DFT results

compound	symmetry	system	functional	lowest q = 0 optical phonon frequency ν_opt (minus sign if imaginary) [cm-1]
PtRh3	Cmmm	on the lattice of PtPd3	r²SCAN	107.0